Crystal  Symmetry  Functional  Local spin moment on Mo [Bohr magnetons]
orthorhombic molybdenum tribromide (MoBr3)  Pmmn, No. 59  vdW-DF-cx  1.47